Simulation summary

compound  symmetry  system  method  result
rhombohedral CrAlO3  R-3  -  constrained RPA (on PBEsol's bands without spin)  on-site Coulomb repulsion U in the frontier d bands from constrained RPA 4.0 eV; cRPA Hund's coupling J for the frontier d bands 0.48 eV; correlation strength U/W of the frontier d bands from constrained RPA 2.82
tetragonal AlCuRbF6  P4mm  bands: r2scan  constrained RPA (on r²SCAN's bands without spin)  on-site Coulomb repulsion U in the frontier d bands from constrained RPA 5.1 eV; cRPA Hund's coupling J for the frontier d bands 0.58 eV; correlation strength U/W of the frontier d bands from constrained RPA 2.54; ratio of the intersite electron-transfer energy cost to the hopping-induced orbital broadening 3.54
Sr4MnO5  R-3m  bands: pbesol  constrained RPA (on PBEsol's bands without spin)  on-site Coulomb repulsion U in the frontier d bands from constrained RPA 4.1 eV; cRPA Hund's coupling J for the frontier d bands 0.50 eV; correlation strength U/W of the frontier d bands from constrained RPA 1.72; ratio of the intersite electron-transfer energy cost to the hopping-induced orbital broadening 3.65
cubic NeFeF3  Pm-3m  -  constrained RPA (on PBEsol's bands without spin)  on-site Coulomb repulsion U in the frontier d bands from constrained RPA 5.7 eV; cRPA Hund's coupling J for the frontier d bands 0.53 eV; correlation strength U/W of the frontier d bands from constrained RPA 1.69; ratio of the intersite electron-transfer energy cost to the hopping-induced orbital broadening 3.03
rhombohedral YFeB2O6  R32  bands: r2scan  constrained RPA (on r²SCAN's bands without spin)  on-site Coulomb repulsion U in the frontier d bands from constrained RPA 4.2 eV; cRPA Hund's coupling J for the frontier d bands 0.49 eV; correlation strength U/W of the frontier d bands from constrained RPA 1.44; ratio of the intersite electron-transfer energy cost to the hopping-induced orbital broadening 4.37
orthorhombic CuLi2F4  Cmce  -  constrained RPA (on PBEsol's bands without spin)  on-site Coulomb repulsion U in the frontier d bands from constrained RPA 4.6 eV; cRPA Hund's coupling J for the frontier d bands 0.57 eV; correlation strength U/W of the frontier d bands from constrained RPA 2.56; ratio of the intersite electron-transfer energy cost to the hopping-induced orbital broadening 2.39
tetragonal CrBiO4  I41/a  bands: r2scan  constrained RPA (on r²SCAN's bands without spin)  on-site Coulomb repulsion U in the frontier d bands from constrained RPA 2.5 eV; cRPA Hund's coupling J for the frontier d bands 0.34 eV; correlation strength U/W of the frontier d bands from constrained RPA 1.94; ratio of the intersite electron-transfer energy cost to the hopping-induced orbital broadening 1.69
VMoO5  P4/n  -  constrained RPA (on PBEsol's bands without spin)  on-site Coulomb repulsion U in the frontier d bands from constrained RPA 1.9 eV; correlation strength U/W of the frontier d bands from constrained RPA 1.53; ratio of the intersite electron-transfer energy cost to the hopping-induced orbital broadening 1.62
monoclinic Cu(NO3)2 (copper(II) nitrate)  C2/c  -  constrained RPA (on PBEsol's bands without spin)  on-site Coulomb repulsion U in the frontier d bands from constrained RPA 3.6 eV; correlation strength U/W of the frontier d bands from constrained RPA 2.82; ratio of the intersite electron-transfer energy cost to the hopping-induced orbital broadening 2.98
cubic ZnCu2O4  Fd-3m  bands: r2scan  constrained RPA (on r²SCAN's bands without spin)  on-site Coulomb repulsion U in the frontier d bands from constrained RPA 2.5 eV; cRPA Hund's coupling J for the frontier d bands 0.35 eV; correlation strength U/W of the frontier d bands from constrained RPA 1.56; ratio of the intersite electron-transfer energy cost to the hopping-induced orbital broadening 2.10
orthorhombic V2MgO5  Cmcm  bands: r2scan  constrained RPA (on r²SCAN's bands without spin)  on-site Coulomb repulsion U in the frontier d bands from constrained RPA 3.4 eV; correlation strength U/W of the frontier d bands from constrained RPA 3.23; ratio of the intersite electron-transfer energy cost to the hopping-induced orbital broadening 3.51
orthorhombic AgCs2F4  Cmce  bands: r2scan  constrained RPA (on r²SCAN's bands without spin)  on-site Coulomb repulsion U in the frontier d bands from constrained RPA 3.0 eV; correlation strength U/W of the frontier d bands from constrained RPA 7.02; ratio of the intersite electron-transfer energy cost to the hopping-induced orbital broadening 7.35